DFT results

Within LDA, V(O)⁰ (site 5 of 8) in monoclinic HfZr₃O₈ (space group Cm, No. 8) (36-atom host supercell) is found to have a calculated largest gap near EF of 3.068 eV and a calculated HOMO-LUMO energy gap ΔEHL of 0.750 eV.
Within BLYP, Oᵢ⁰ in rhombohedral Cd₂InSbO₆ (space group R3, No. 146) (30-atom host supercell) is found to have a calculated largest gap near EF of 0.720 eV and a calculated HOMO-LUMO energy gap ΔEHL of 0.720 eV.
V(O)⁰ (5-fold site) in monoclinic SrAuO₂ (space group C2/m, No. 12) (24-atom host supercell) was studied in HSE06, where its calculated largest gap near EF equals 2.472 eV and its calculated HOMO-LUMO energy gap ΔEHL equals 2.472 eV.
Within HSE06, Sn(Sb) (next to 4 Al) in tetragonal InAl₃Sb₄ (space group P-4m2, No. 115) (substituted fraction x = 1/16) is found to have a calculated largest gap near EF of 1.258 eV and a calculated HOMO-LUMO energy gap ΔEHL of 0.000 eV.